Computed values

Li6VBr7Cl (I4mm); PET-OMat-S (machine-learned potential); formation enthalpy: -1.56 eV/atom
Sn₂GeSeTe₂ (P3m1); GLLB-SC; calculated bandgap energy: 0.34 eV
HfScW₂VMo (Cm); GGA-PBEsol; density of electronic states g(E) within roughly 0.4 eV on either side of the Fermi level: 1.139 states/eV per atom; ΔE_mix vs. Imm2 HfScW₂Mo₂ and Imm2 HfScW₂V₂: -17.50 meV/atom
Ba₂ZrSnO₆ (P4/mmm), N incorporated on the O sublattice (N_{O}) (next to 1 Sn and 1 Zr), substitution level 1/24; r²SCAN (remark: doubtful: it includes the strain energy of another functional's geometry); energy of substitution: 5.30 eV
NbTiO₄(010) (Cmmm), d_slab = 10.2 Å; MACE-MPA-0 (machine-learned potential); specific surface energy: 0.54 J/m²
AgAl(112̄0) (R3̄m), d_slab = 5.8 Å; GGA-PBE (remark: doubtful: it includes the strain energy of another functional's geometry); specific surface energy: 0.79 J/m²
ScCuSi (P-62m), In substituting for Si (next to 6 Cu and 3 Sc), 1 in 9; PET-MAD-S 1.6 (machine-learned potential); energy of substitution: 0.86 eV
AuAg₃ (Cmmm), neutral Ag-on-Au antisite (Ag_{Au}), 32-atom supercell; DFT-LDA (remark: doubtful); density of electronic states g(E) within roughly 0.4 eV on either side of the Fermi level: 0.252 states/eV per atom